{"compound": "m-HfO2", "system": "Sn_Hf–Y_Hf pair, charge 0, spin 1/2, about C1 symmetry", "method": "PBEsol on HSE06 geometries", "summed spin population Σρ(Hf) [electrons]": -0.02, "summed spin population Σρ(O) [electrons]": 1.01, "summed spin population Σρ(Sn) [electrons]": 0.00, "summed spin population Σρ(Y) [electrons]": 0.01}